DFT results

- Au3Ag2In (Pmmn), neutral In-on-Ag antisite, 24-atom cell, from the pure elements: rMS-RPBEl (remark: doubtful: it includes the strain energy of another functional's geometry) defect formation enthalpy ΔH_f 0.1 eV
- Al2 Mg6 Sr1 (P4/mmm), neutral Mg vacancy (VMg) (site 1 of 3), 72-atom cell, from the pure elements: MACE-MPA-0 (machine-learned potential) defect formation enthalpy ΔH_f 1.0 eV
- Br6 Pb6 S1 Se2 (C2/m): r²SCAN+rVV10 mean Se–neighbor distance (6 nearest neighbors) 3.077 angstrom, mean S–neighbor distance (6 nearest neighbors) 3.016 angstrom
- Al1 H5 K2 (P4/mmm), Pb-for-Al substitution (PbAl), 1 in 4: LDA (remark: doubtful: the moment doesn't fit the electron count, so bands are partly filled on this k-mesh) theoretical widest DOS gap near the Fermi level E_F 0.619 eV, theoretical occupied-unoccupied gap 0.000 eV
- Mo1 Ta6 (R-3m), Nb-for-Ta substitution (NbTa) (next to 3 Mo and 11 Ta), 1 in 24: HISS electronic density of states near the Fermi level (within about 0.4 eV) 0.865 states/eV per atom
- (100)-oriented C2 Nb1 Si1 surface (Pmn2_1), 6.3 Å film: HSE06 electron affinity χ 4.1 eV
- CuGaTe2 (P3m1), (11-20) surface, 4.2 Å film: LDA electron affinity χ 3.6 eV
- Cd4 S3 Te1 (Pm), Tl-for-Cd substitution (TlCd) (site 2 of 4), 1 in 16: r2SCAN total magnetic moment per cell 0.926 Bohr magnetons, largest atomic spin magnetic moment 0.187 Bohr magnetons
- Al3 Pd1 Sc3 Si2 (P-62m): PBEsol electronic density of states near the Fermi level (within about 0.2 eV) 0.414 states/eV per atom, Voigt–Reuss–Hill shear modulus 75.17 GPa, Hill-averaged Young's modulus 185.1 GPa, elastic modulus C11 195.4 GPa, elastic modulus C12 69.90 GPa, elastic modulus C13 75.43 GPa
- Au1 La2 Rh3 (R-3m), neutral Rh vacancy (VRh), 24-atom cell: PBEsol electronic density of states near the Fermi level (within about 0.4 eV) 0.667 states/eV per atom
- Nb2Ti3C5 (C2/m), neutral H interstitial, 30-atom cell: r2SCAN maximum change in position of a host atom 0.103 angstrom
- (001)-oriented Ir2 Ni1 O6 surface (P4_2/mnm), 9.2 Å film: LDA electronic density of states near the Fermi level (within about 0.2 eV) 0.810 states/eV per atom, degree of spin polarisation around E_F -2.25 %, largest atomic spin magnetic moment 0.610 Bohr magnetons
- Ac1 H6 Rh1 (R-3m), Ti-for-Rh substitution (TiRh), 1 in 4: HSE06 ΔE_sub 2.3 eV
- Pt3 Se10 Zr2 (P-3m1), neutral Pt vacancy (VPt) (site 2 of 2), 45-atom cell, from the pure elements: rVV10 defect formation enthalpy ΔH_f 3.2 eV
- (100)-oriented Mo5 V2 surface (C2/m), 9.6 Å film: HISS theoretical band gap 0.0 eV
- BaNiGe (Cmce), (001) surface, 7.7 Å film: r2SCAN workfunction 4.0 eV
- RuPtZnAl (F-43m): PBEsol electronic density of states near the Fermi level (within about 0.4 eV) 0.337 states/eV per atom
- S3 Sn1 Sr2 (C2/c): optB88-vdW (remark: doubtful: it includes the strain energy of another functional's geometry) formation energy -1.8 eV atom⁻¹
- Ba2In2O5 (C2/m), (001) surface, 17.8 Å film: optB86b-vdW (remark: doubtful: it includes the strain energy of another functional's geometry) γ_surf 1.2 J/m2
- Mo1 O6 Sc3 (R-3), La-for-Sc substitution (LaSc), 1 in 12: PBEsol theoretical widest DOS gap near the Fermi level E_F 0.576 eV, theoretical occupied-unoccupied gap 0.576 eV
- As1 Ga3 In3 P5 (Pm), Ge-for-Ga substitution (GeGa) (site 1 of 3), 1 in 6: MS-PBEl (remark: doubtful: it includes the strain energy of another functional's geometry) ΔE_sub 1.4 eV
- (010)-oriented Au1 Ga1 Te3 surface (P-1), 19.2 Å film: PBEsol electron affinity χ 4.6 eV
- Hf3Pt2NiAl3 (P31m), neutral Ni-on-Pt antisite, 27-atom cell: r2SCAN electronic density of states near the Fermi level (within about 0.4 eV) 0.336 states/eV per atom
- (10-10)-oriented Se5 Te1 Zn6 surface (P31m), 6.0 Å film: PBEsol+D3 electron affinity χ 3.6 eV